Calculated properties

According to DFT-r2SCAN, brittle cleavage along a (100) sheet of Ru solutes occupying Ti lattice sites in titanium mononitride (TiN) [No. 225] (1 Ru per 4 primitive 2D cells (2.79 nm⁻²), neutral cell, cleavage plane between layers 2.12 Å apart, both faces expose Ti and N) (remark: not checked against measurements) has a change in the rigid work of separation per Ru atom (from the pure crystal's) of -0.76 eV, a peak traction (in rigid separation) of 30.7 GPa and a relative change in the peak traction (from the pure crystal's) of -4.3 %.